Relaxed structures from a DFT study of SiH3SiHSiH3 adsorbed on Si-terminated MnP-type RhSi(011) (axes b < a < c) precovered with 10.1 F per nm²

They can include metastable forms and reference structures, such as a clean host or a free molecule. Learned potentials proposed many of the starting structures, and made any amorphous part.

A slab (F16H7Rh48Si51), relaxed in rev-vdW-DF2 with the first 48 atoms held:
122
Lattice="13.2151 0 0 -5.5688 11.9845 0 0 0 25" pbc="T T F"
Si 12.645 1.027 6
Si 5.431 1.414 6
Si 7.949 4.023 6
Si 0.735 4.41 6
Si 3.253 7.019 6
Si 9.255 7.406 6
Si -1.443 10.016 6
Si 4.559 10.403 6
Rh 10.353 0.718 6.726
Rh 1.421 2.201 6.726
Rh 5.657 3.714 6.726
Rh 9.94 5.197 6.726
Rh 0.961 6.71 6.726
Rh 5.244 8.194 6.726
Rh -3.735 9.707 6.726
Rh 0.548 11.19 6.726
Rh 3.475 0.243 6.992
Rh 7.711 1.756 6.992
Rh -1.221 3.239 6.992
Rh 3.015 4.752 6.992
Rh 7.298 6.235 6.992
Rh -1.681 7.748 6.992
Rh 2.602 9.231 6.992
Rh 6.838 10.744 6.992
Si 3.701 2.543 7.718
Si 9.702 2.93 7.718
Si -0.995 5.539 7.718
Si 5.006 5.926 7.718
Si 7.524 8.535 7.718
Si 0.31 8.922 7.718
Si 2.828 11.531 7.718
Si -4.386 11.918 7.718
Si 0.161 2.173 8.795
Si 6.162 2.559 8.795
Si 8.68 5.169 8.795
Si 1.466 5.556 8.795
Si 3.984 8.165 8.795
Si -3.23 8.552 8.795
Si -0.712 11.161 8.795
Si 5.289 11.548 8.795
Rh 6.848 0.35 9.521
Rh 11.084 1.863 9.521
Rh 2.152 3.346 9.521
Rh 6.388 4.859 9.521
Rh -2.544 6.343 9.521
Rh 1.692 7.856 9.521
Rh 5.975 9.339 9.521
Rh -3.004 10.852 9.521
Rh 4.196 1.351 9.737
Rh -0.483 4.361 9.744
Rh 8.061 7.383 9.734
Rh -0.957 8.893 9.746
Rh 8.44 2.939 9.766
Rh 3.762 5.957 9.781
Rh 3.356 10.397 9.825
Rh 7.581 11.921 9.771
Si 4.421 3.703 10.432
Si 9.099 0.749 10.455
Si 1.965 1.079 10.519
Si 10.453 4.092 10.501
Si -0.285 6.691 10.459
Si 5.794 7.098 10.519
Si 8.246 9.715 10.504
Si 1.035 10.095 10.529
Si 5.452 0.416 11.606
Si 11.659 0.689 11.609
Si 9.412 6.312 11.634
Si 2.196 6.657 11.624
Si 4.742 9.335 11.598
Si -2.441 9.635 11.57
Si 0.823 3.368 11.657
Si 6.889 3.718 11.659
Rh 11.732 2.972 12.128
Rh 2.9 4.455 12.132
Rh 7.59 1.423 12.193
Rh 7.061 6.077 12.227
Rh 6.662 10.448 12.193
Rh -1.741 7.425 12.256
Rh 2.36 8.975 12.278
Rh -2.448 11.925 12.343
Rh 0.665 1.147 12.371
Rh 4.965 2.677 12.378
Rh 9.085 4.007 12.397
Rh 0.299 5.626 12.394
Rh 8.793 8.504 12.438
Rh 4.354 7.029 12.476
Rh -0.204 10.147 12.501
Rh 4.132 11.644 12.497
Si 5.203 4.904 13.297
Si 0.395 7.914 13.282
Si 9.332 1.848 13.737
Si -3.552 10.216 13.818
Si 1.125 11.803 13.78
H 2.251 9.188 13.876
H 4.471 7.064 14.139
H 4.449 11.832 14.144
F 10.919 2.229 14.171
Si -1.899 6.076 14.216
Si 7.573 7.341 14.156
Si 5.503 10.382 14.241
F 10.122 4.924 14.259
Si 3.89 8.679 14.268
Si 2.789 1.062 14.394
F 3.583 2.474 14.524
F 1.248 1.608 14.637
F -0.668 5.059 14.612
F 5.689 0.599 14.783
F -2.409 9.669 14.819
F 5.312 4.789 14.905
F 0.585 7.784 14.883
F -4.618 10.842 14.87
F 2.074 11.118 14.909
F 8.762 1.865 15.241
F 6.491 8.015 15.167
F 8.448 6.608 15.278
F -2.108 6.884 15.566
H 3.274 8.318 15.586
F 3.112 0.341 15.774
H 12.224 0.586 16.214
Si 5.993 11.25 16.387
H 6.851 10.276 17.111
H 4.672 11.404 17.067

A slab (F16H7Rh48Si51), relaxed in rev-vdW-DF2 with the first 48 atoms held:
122
Lattice="13.2151 0 0 -5.5688 11.9845 0 0 0 25" pbc="T T F"
Si 12.645 1.027 6
Si 5.431 1.414 6
Si 7.949 4.023 6
Si 0.735 4.41 6
Si 3.253 7.019 6
Si 9.255 7.406 6
Si -1.443 10.016 6
Si 4.559 10.403 6
Rh 10.353 0.718 6.726
Rh 1.421 2.201 6.726
Rh 5.657 3.714 6.726
Rh 9.94 5.197 6.726
Rh 0.961 6.71 6.726
Rh 5.244 8.194 6.726
Rh -3.735 9.707 6.726
Rh 0.548 11.19 6.726
Rh 3.475 0.243 6.992
Rh 7.711 1.756 6.992
Rh -1.221 3.239 6.992
Rh 3.015 4.752 6.992
Rh 7.298 6.235 6.992
Rh -1.681 7.748 6.992
Rh 2.602 9.231 6.992
Rh 6.838 10.744 6.992
Si 3.701 2.543 7.718
Si 9.702 2.93 7.718
Si -0.995 5.539 7.718
Si 5.006 5.926 7.718
Si 7.524 8.535 7.718
Si 0.31 8.922 7.718
Si 2.828 11.531 7.718
Si -4.386 11.918 7.718
Si 0.161 2.173 8.795
Si 6.162 2.559 8.795
Si 8.68 5.169 8.795
Si 1.466 5.556 8.795
Si 3.984 8.165 8.795
Si -3.23 8.552 8.795
Si -0.712 11.161 8.795
Si 5.289 11.548 8.795
Rh 6.848 0.35 9.521
Rh 11.084 1.863 9.521
Rh 2.152 3.346 9.521
Rh 6.388 4.859 9.521
Rh -2.544 6.343 9.521
Rh 1.692 7.856 9.521
Rh 5.975 9.339 9.521
Rh -3.004 10.852 9.521
Rh 4.21 1.375 9.723
Rh -0.483 4.366 9.75
Rh 8.042 7.378 9.713
Rh 8.445 2.942 9.764
Rh 3.747 5.921 9.782
Rh -0.943 8.907 9.77
Rh 3.346 10.398 9.825
Rh 7.581 11.902 9.831
Si 9.12 0.743 10.465
Si 1.959 1.091 10.494
Si 4.411 3.701 10.477
Si 10.456 4.102 10.502
Si -0.278 6.706 10.5
Si 5.742 7.089 10.484
Si 8.275 9.687 10.546
Si 1.05 10.089 10.547
Si 5.513 0.427 11.543
Si 11.686 0.73 11.631
Si 0.842 3.387 11.618
Si 9.412 6.411 11.614
Si 2.238 6.659 11.613
Si 4.715 9.384 11.576
Si -2.319 9.709 11.641
Si 6.887 3.744 11.658
Rh 11.759 3.02 12.138
Rh 7.601 1.492 12.186
Rh 7.083 6.138 12.153
Rh -1.841 7.434 12.227
Rh -2.35 11.955 12.194
Rh 2.883 4.471 12.267
Rh 2.388 8.932 12.341
Rh 0.715 1.15 12.409
Rh 4.982 2.663 12.417
Rh 9.087 4.087 12.395
Rh 6.649 10.39 12.353
Rh 0.277 5.704 12.459
Rh 8.857 8.664 12.521
Rh 4.159 11.707 12.542
Rh 4.499 7.122 12.629
Rh -0.04 10.343 12.593
Si 5.147 4.905 13.329
H 1.515 10.024 13.328
Si 6.652 8.155 13.39
Si 9.366 1.976 13.711
Si -3.589 10.623 13.75
Si 0.825 7.607 13.751
Si 6.56 0.202 13.893
F 10.961 2.291 14.173
H 4.313 11.916 14.218
F 1.893 2.019 14.327
Si 2.123 3.664 14.319
F 10.126 5.031 14.278
Si -2.438 6.569 14.321
H 4.17 7.136 14.327
Si 3.678 8.794 14.339
Si 5.342 10.482 14.358
F -0.115 8.675 14.568
F -4.749 11.459 14.558
F 5.42 1.015 14.717
F 0.632 4.147 14.744
F 5.56 4.794 14.88
F 1.537 6.88 15.009
F 9.568 7.364 15.034
F 6.727 8.007 15.008
F -2.703 10.105 14.99
F 1.829 11.527 15.105
F 8.772 2.073 15.206
F -1.353 6.374 15.48
F 2.989 3.891 15.637
H 2.996 8.686 15.663
H 12.12 0.688 16.301
Si 6.058 11.277 16.462
H 7.112 10.362 16.976
H 4.847 11.242 17.334

A slab (F16H7Rh48Si51), relaxed in rev-vdW-DF2 with the first 48 atoms held:
122
Lattice="13.2151 0 0 -5.5688 11.9845 0 0 0 25" pbc="T T F"
Si 12.645 1.027 6
Si 5.431 1.414 6
Si 7.949 4.023 6
Si 0.735 4.41 6
Si 3.253 7.019 6
Si 9.255 7.406 6
Si -1.443 10.016 6
Si 4.559 10.403 6
Rh 10.353 0.718 6.726
Rh 1.421 2.201 6.726
Rh 5.657 3.714 6.726
Rh 9.94 5.197 6.726
Rh 0.961 6.71 6.726
Rh 5.244 8.194 6.726
Rh -3.735 9.707 6.726
Rh 0.548 11.19 6.726
Rh 3.475 0.243 6.992
Rh 7.711 1.756 6.992
Rh -1.221 3.239 6.992
Rh 3.015 4.752 6.992
Rh 7.298 6.235 6.992
Rh -1.681 7.748 6.992
Rh 2.602 9.231 6.992
Rh 6.838 10.744 6.992
Si 3.701 2.543 7.718
Si 9.702 2.93 7.718
Si -0.995 5.539 7.718
Si 5.006 5.926 7.718
Si 7.524 8.535 7.718
Si 0.31 8.922 7.718
Si 2.828 11.531 7.718
Si -4.386 11.918 7.718
Si 0.161 2.173 8.795
Si 6.162 2.559 8.795
Si 8.68 5.169 8.795
Si 1.466 5.556 8.795
Si 3.984 8.165 8.795
Si -3.23 8.552 8.795
Si -0.712 11.161 8.795
Si 5.289 11.548 8.795
Rh 6.848 0.35 9.521
Rh 11.084 1.863 9.521
Rh 2.152 3.346 9.521
Rh 6.388 4.859 9.521
Rh -2.544 6.343 9.521
Rh 1.692 7.856 9.521
Rh 5.975 9.339 9.521
Rh -3.004 10.852 9.521
Rh 4.215 1.382 9.723
Rh -0.498 4.355 9.736
Rh 8.059 7.38 9.722
Rh 8.447 2.929 9.762
Rh 3.757 5.936 9.848
Rh -0.946 8.906 9.758
Rh 3.348 10.404 9.802
Rh 7.579 11.904 9.848
Si 5.788 7.077 10.449
Si 9.126 0.737 10.473
Si 1.969 1.088 10.511
Si 4.43 3.697 10.545
Si 10.448 4.104 10.521
Si -0.27 6.684 10.47
Si 8.266 9.695 10.533
Si 1.04 10.097 10.514
Si 5.511 0.534 11.593
Si 11.679 0.699 11.634
Si 0.8 3.36 11.612
Si 6.908 3.692 11.573
Si 9.41 6.372 11.635
Si 4.692 9.361 11.551
Si -2.361 9.76 11.606
Si 2.221 6.6 11.675
Rh 11.737 2.996 12.146
Rh 3.256 0.009 12.205
Rh 7.627 1.466 12.214
Rh 2.801 4.34 12.197
Rh 7.07 6.1 12.17
Rh -1.766 7.505 12.234
Rh 2.368 8.937 12.254
Rh 0.696 1.149 12.411
Rh 9.066 4.068 12.404
Rh 0.254 5.647 12.434
Rh 6.621 10.299 12.376
Rh 4.472 7.147 12.471
Rh 8.893 8.638 12.478
Rh 4.168 11.662 12.532
Rh 5.032 2.804 12.581
Rh -0.1 10.231 12.563
Si 0.391 7.866 13.291
H 1.426 9.933 13.335
Si 6.761 8.087 13.412
Si -3.564 10.62 13.742
Si 9.361 1.955 13.751
Si 5.919 4.734 13.796
Si 6.643 0.047 13.863
H 4.645 7.525 14.118
F 10.959 2.314 14.183
H 4.401 11.942 14.186
Si 2.452 3.505 14.346
F 9.793 5.256 14.343
Si -2.172 6.343 14.258
Si 3.591 8.842 14.279
F 1.308 2.293 14.417
Si 5.322 10.446 14.382
F -4.746 11.411 14.564
F -0.989 5.317 14.713
F 5.543 0.745 14.811
F 7.003 4.136 14.837
F 4.85 5.351 14.851
F 0.479 7.9 14.902
F 6.817 7.972 15.033
F -2.663 10.088 14.966
F 1.994 11.327 15.004
F 3.675 2.735 15.067
F 8.822 1.932 15.265
F 1.907 4.542 15.433
F -2.466 7.243 15.537
H 2.911 8.433 15.544
H 12.119 0.665 16.294
Si 6.03 11.268 16.479
H 7.063 10.342 17.015
H 4.81 11.267 17.338

A slab (F16H7Rh48Si51), relaxed in rev-vdW-DF2 with the first 48 atoms held:
122
Lattice="13.2151 0 0 -5.5688 11.9845 0 0 0 25" pbc="T T F"
Si 12.645 1.027 6
Si 5.431 1.414 6
Si 7.949 4.023 6
Si 0.735 4.41 6
Si 3.253 7.019 6
Si 9.255 7.406 6
Si -1.443 10.016 6
Si 4.559 10.403 6
Rh 10.353 0.718 6.726
Rh 1.421 2.201 6.726
Rh 5.657 3.714 6.726
Rh 9.94 5.197 6.726
Rh 0.961 6.71 6.726
Rh 5.244 8.194 6.726
Rh -3.735 9.707 6.726
Rh 0.548 11.19 6.726
Rh 3.475 0.243 6.992
Rh 7.711 1.756 6.992
Rh -1.221 3.239 6.992
Rh 3.015 4.752 6.992
Rh 7.298 6.235 6.992
Rh -1.681 7.748 6.992
Rh 2.602 9.231 6.992
Rh 6.838 10.744 6.992
Si 3.701 2.543 7.718
Si 9.702 2.93 7.718
Si -0.995 5.539 7.718
Si 5.006 5.926 7.718
Si 7.524 8.535 7.718
Si 0.31 8.922 7.718
Si 2.828 11.531 7.718
Si -4.386 11.918 7.718
Si 0.161 2.173 8.795
Si 6.162 2.559 8.795
Si 8.68 5.169 8.795
Si 1.466 5.556 8.795
Si 3.984 8.165 8.795
Si -3.23 8.552 8.795
Si -0.712 11.161 8.795
Si 5.289 11.548 8.795
Rh 6.848 0.35 9.521
Rh 11.084 1.863 9.521
Rh 2.152 3.346 9.521
Rh 6.388 4.859 9.521
Rh -2.544 6.343 9.521
Rh 1.692 7.856 9.521
Rh 5.975 9.339 9.521
Rh -3.004 10.852 9.521
Rh 4.215 1.378 9.702
Rh 8.429 2.939 9.667
Rh 3.734 5.931 9.701
Rh 8.043 7.338 9.734
Rh -0.952 8.923 9.733
Rh 3.37 10.367 9.703
Rh -0.492 4.393 9.816
Rh 7.551 11.918 9.829
Si 9.12 0.751 10.299
Si 1.926 1.087 10.445
Si 4.435 3.762 10.396
Si 10.425 4.043 10.434
Si 5.798 7.039 10.404
Si 8.202 9.686 10.441
Si 1.108 10.055 10.466
Si -0.154 6.705 10.571
Si 5.602 0.448 11.624
Si 0.803 3.372 11.569
Si 9.384 6.378 11.609
Si -2.561 9.693 11.649
Si 11.467 0.618 11.658
Rh 7.614 1.506 11.997
Rh 3.227 0.1 12.118
Rh 2.389 8.888 12.129
Rh -1.694 7.508 12.15
Rh 6.516 10.349 12.216
Rh 3.858 11.543 12.226
Rh 4.963 2.693 12.322
Rh 2.813 4.469 12.315
Rh 7.097 5.891 12.317
Rh -0.336 10.187 12.33
Rh 9.325 4.15 12.436
Rh 4.679 7.286 12.351
Rh 8.724 8.589 12.354
Rh 0.584 0.981 12.522
Rh 11.764 2.905 12.505
Rh 0.273 5.634 12.925
Si 7.059 3.597 13.009
Si 2.499 6.747 13.104
Si -2.062 5.336 13.175
Si 4.498 9.479 13.249
Si -4.375 10.785 13.243
Si 2.849 2.111 13.272
Si 4.99 5.059 13.258
Si 0.388 8.17 13.291
H 6.495 10.222 13.797
F 8.92 1.256 14.043
H 0.418 0.78 14.181
Si 10.4 1.989 14.249
Si 0.051 2.487 14.33
Si 1.586 4.245 14.361
Si 0.124 11.177 14.431
Si 7.485 6.657 14.484
F 5.616 0.799 14.579
F 7.211 3.304 14.594
F 8.776 7.674 14.575
F 2.783 6.851 14.715
H -2.279 5.41 14.832
F 4.349 9.573 14.844
F -4.097 10.661 14.825
F 3.034 1.932 14.882
F 4.933 4.999 14.872
F 0.491 8.342 14.9
F 1.612 10.884 14.941
F 11.07 0.699 14.959
F 6.327 7.541 15.146
Si -0.671 5.621 15.202
F 10.097 3.001 15.456
F -0.912 10.652 15.525
F 7.91 5.602 15.601
H -0.4 2.176 15.718
H 2.151 4.601 15.693
H -0.869 6.877 15.957
H -0.642 4.464 16.149

A slab (F16Rh48Si48), relaxed in rev-vdW-DF2 with the first 48 atoms held:
112
Lattice="13.2151 0 0 -5.5688 11.9845 0 0 0 25" pbc="T T F"
Si 12.645 1.027 6
Si 5.431 1.414 6
Si 7.949 4.023 6
Si 0.735 4.41 6
Si 3.253 7.019 6
Si 9.255 7.406 6
Si -1.443 10.016 6
Si 4.559 10.403 6
Rh 10.353 0.718 6.726
Rh 1.421 2.201 6.726
Rh 5.657 3.714 6.726
Rh 9.94 5.197 6.726
Rh 0.961 6.71 6.726
Rh 5.244 8.194 6.726
Rh -3.735 9.707 6.726
Rh 0.548 11.19 6.726
Rh 3.475 0.243 6.992
Rh 7.711 1.756 6.992
Rh -1.221 3.239 6.992
Rh 3.015 4.752 6.992
Rh 7.298 6.235 6.992
Rh -1.681 7.748 6.992
Rh 2.602 9.231 6.992
Rh 6.838 10.744 6.992
Si 3.701 2.543 7.718
Si 9.702 2.93 7.718
Si -0.995 5.539 7.718
Si 5.006 5.926 7.718
Si 7.524 8.535 7.718
Si 0.31 8.922 7.718
Si 2.828 11.531 7.718
Si -4.386 11.918 7.718
Si 0.161 2.173 8.795
Si 6.162 2.559 8.795
Si 8.68 5.169 8.795
Si 1.466 5.556 8.795
Si 3.984 8.165 8.795
Si -3.23 8.552 8.795
Si -0.712 11.161 8.795
Si 5.289 11.548 8.795
Rh 6.848 0.35 9.521
Rh 11.084 1.863 9.521
Rh 2.152 3.346 9.521
Rh 6.388 4.859 9.521
Rh -2.544 6.343 9.521
Rh 1.692 7.856 9.521
Rh 5.975 9.339 9.521
Rh -3.004 10.852 9.521
Rh 3.747 5.933 9.724
Rh 8.057 7.368 9.705
Rh -0.964 8.893 9.739
Rh 3.355 10.373 9.732
Rh 4.21 1.362 9.754
Rh 8.444 2.935 9.764
Rh -0.475 4.369 9.755
Rh 7.587 11.943 9.778
Si 4.42 3.71 10.44
Si 8.223 9.716 10.45
Si 9.122 0.715 10.475
Si 1.965 1.107 10.537
Si 10.456 4.085 10.505
Si -0.267 6.696 10.471
Si 5.765 7.104 10.492
Si 1.052 10.077 10.496
Si 9.437 6.297 11.633
Si -2.403 9.674 11.597
Si 5.508 0.449 11.665
Si 11.715 0.728 11.664
Si 0.863 3.407 11.673
Si 6.894 3.721 11.663
Si 2.242 6.775 11.672
Si 4.708 9.451 11.677
Rh 11.767 3.027 12.145
Rh 2.93 4.551 12.131
Rh 7.634 1.44 12.2
Rh 7.057 6.117 12.178
Rh 2.37 9.081 12.179
Rh 6.743 10.435 12.167
Rh -1.739 7.454 12.256
Rh 8.804 8.525 12.341
Rh -2.406 11.964 12.328
Rh 0.721 1.21 12.431
Rh 4.964 2.714 12.402
Rh 9.091 4.012 12.407
Rh 0.345 5.688 12.422
Rh 4.437 7.16 12.384
Rh 4.187 11.742 12.443
Rh -0.176 10.142 12.467
Si 5.151 4.996 13.257
Si 0.472 7.973 13.301
Si 1.478 11.515 13.642
Si 9.483 1.813 13.736
Si -3.778 10.395 13.675
Si 7.191 7.704 13.913
F 11.012 2.361 14.203
Si -2.035 6.203 14.243
F 9.906 5.139 14.327
Si 3.121 1.02 14.436
F -5.035 11.158 14.419
F 6.029 8.67 14.495
F 2.67 10.746 14.478
F 1.74 1.875 14.641
F -0.849 5.139 14.615
F 4.248 2.17 14.657
F 6.186 0.1 14.882
F 5.207 4.971 14.868
F 0.704 7.86 14.891
F -2.979 9.769 14.914
F 8.888 1.723 15.224
F 7.891 7.194 15.255
F -2.227 7.057 15.566
F 3.236 0.18 15.777
